Simulation summary

ZnSc4Zr in P4/mmm
functional: MACE-MPA-0 (machine-learned potential)
volume per atom: 22.5 Å^3/atom

LaLiBi2 intermetallic in P4/nmm
functional: GGA-PBEsol
volume per atom: 27.2 Å^3/atom

pyrite-type GeN2 in Pa-3
functional: MS-PBEl
volume per atom: 8.6 Å^3/atom

NaZnAs (sodium zinc arsenide) in P4/nmm
functional: PET-OMat-S (machine-learned potential)
volume per atom: 21.0 Å^3/atom

ordered In0.25Al0.75As in P-43m, uniaxially strained by +1.6% along [001]
functional: GGA-PBEsol
volume per atom: 24.2 Å^3/atom

RbAsCl3F in P1
functional: GGA-PBEsol
volume per atom: 30.0 Å^3/atom

BaLaTi2O5 (barium lanthanum titanium oxide) in P4/mmm
functional: r²SCAN
volume per atom: 13.5 Å^3/atom

Cu2ZnSnSe2S2 in P-421m, 2 + 2 superlattice
functional: r²SCAN
volume per atom: 21.4 Å^3/atom

YGa2AlN4 (yttrium gallium aluminum nitride) in Pm
functional: GGA-PBEsol
volume per atom: 12.6 Å^3/atom

ordered RaSr0.5Ca0.5Br4 in C2/m
functional: r²SCAN
volume per atom: 36.5 Å^3/atom

Na3CrH6 (sodium chromium hydride) in R-3
functional: r²SCAN
volume per atom: 11.2 Å^3/atom

HfZr2MoN4 in P-6m2
functional: vdW-DF3-opt2
volume per atom: 11.3 Å^3/atom

LuLi5F8 (lutetium lithium fluoride) in I-4m2
functional: optB88-vdW
volume per atom: 10.1 Å^3/atom

YPd2Ge2 (yttrium palladium germanide) in I4/mmm
functional: OFR2
volume per atom: 17.9 Å^3/atom

Ta8Ag intermetallic in I4/mmm
functional: r²SCAN+D3(BJ)-ATM+SOC
volume per atom: 17.8 Å^3/atom

CdBi4Sb4Se in R3m
functional: HSE
volume per atom: 41.9 Å^3/atom